Task: estimate the a mean-field microkinetic model on RPBE//rev-vdW-DF2 (worse than guessing on published processes) result for [RhCl(CO)₂]2 + Zn(C₂H₅)₂ thermal ALD of Rh on an Rh(111) substrate (doses: 10 Pa for 2 s then 100 Pa for 10 s, with 5 s purges) (remark: this model missed its lab check; the model has no sink for the precursor's carbon, so any that stays limits growth; saturation is unsure, as dense layers rebuild the surface; unlimited, CVD-like growth from an endless supply of gas, with solid C favoured).
Answer: net growth per cycle (GPC) of Rh at 200 °C 32 atoms/nm², net growth per cycle (GPC) of Rh at 300 °C 580 atoms/nm² and net growth per cycle (GPC) of Rh at 400 °C 1400 atoms/nm²